With LDA, we obtain for Al-doped rutile TiO2 with 1 Al replacing Ti and 1 interstitial H per 8 formula units (lowest arrangement found, (110) film at +2% biaxial strain, space group P1, the ideal rutile cell's axes a ≤ b, single domain at 0 K and fixed strain) (remark: the same calculation in r2SCAN+rVV10 missed its lab check; the cell is polar, so this may be a frozen ferroelectric's response; undoped rutile TiO2 comes out much too soft) a lowest principal static k-value of 77.2, a second-largest eigenvalue of the total (electronic + ionic) dielectric tensor of 84.7 and a largest principal static dielectric constant of 328.
Calculations on the reaction Ni(dmap)2* + O* → Ni(CH3N(CH2)CH2CH(CH3)O)(dmap)* + OH* on Ni(111) (dmap: 1-dimethylamino-2-propoxide) with harmonic transition-state theory on r2SCAN+rVV10//rev-vdW-DF2 (remark: the same calculation in rev-vdW-DF2 missed its lab check on barriers; its magnetic state may differ from rev-vdW-DF2's) yield a log10 of the site-normalized backward rate constant in s⁻¹ at unit coverages, 300 °C of -0.7.
Calculations on V_O + 2 H near the amorphous SiO2/amorphous InGaZnO4 interface, model 2 (1.2 Å into the amorphous InGaZnO4 from interface 1) with HSE06 (remark: one site in one model; the passivant doesn't stay bonded at the defect) yield an integrated spin density in charge state +2 of 0.00 μ_B.
Calculations on a C atom (in C5H7O; bonded to 3 H and C; one of 2 alike) of reacted acetylacetone (enol) (split into C5H7O (on Si) and OH (on Si)) on bare Si(100) p(2×2) surface with tilted dimers (coverage 0.85 per nm²) with r2SCAN+rVV10 (remark: other products may be lower) yield a length of the shortest carbon–hydrogen bond of 1.09 Å, a longest C–H bond length of 1.10 Å, a bond distance R(C–C) of 1.50 Å and a z − z(top heavy atom of the adsorbate-free surface) of 2.2 Å.
With r2SCAN+rVV10, we obtain for the band of the rock of NH2 bonded to Al (mixed with the Al-N stretch of NH2 bonded to Al; 6 modes per cell) at the reacting site before the step N-H* + MoO2Cl2 → N-MoO2Cl* + HCl on AlN(10-10) surface with each top-layer Al capped by one NH2 and each top-layer N by one H (0.9 nm² cell) (remark: not checked against measurements) an IR intensity per cell with the field normal to the surface of 36 km/mol.
With r2SCAN, we obtain for a Ga atom (bonded to 4 O; 3.13 Å from the defect) at interstitial H (charge -1; as H on metal; nearest metals Zn at 1.7 Å, Zn at 1.9 Å, In at 2.2 Å, Ga at 2.7 Å and Ga at 3.1 Å) in a-InGaZnO4 obtained at a quenching rate of 3 K ps⁻¹ (remark: such values missed their lab check; a learned potential made the glass; usually not the lowest form at this charge; includes a lasting rearrangement of the glass) a C_Q (e²qQ/h) of ⁷¹Ga of 14.2 MHz and an asymmetry parameter η of the electric field gradient tensor of 0.65.
With r2SCAN on HSE06 geometries, we obtain for a substitutional carbon impurity at the silicon site in beta-Si3N4 (charge -1, spin 1/2, about C1 symmetry, nucleus: N with 1 C at 1.44 Å and 2 Si at 1.75 to 1.76 Å, 1.44 Å from the atom with the most spin) (remark: this charge is never the stable one) an e²Qq/h (¹⁴N) of -3.54 MHz and a Voronoi atomic spin population ρ of 0.046 electrons.
Calculations on atomic H on Si-precovered Ru(0001) (11.8 Si/nm²) (1.02 nm² cell) with rev-vdW-DF2 (remark: the surface itself rearranges; the layer rearranges into a lower form than its reference) yield a d_min(H–Si), adsorbate H to surface Si of 1.50 Å.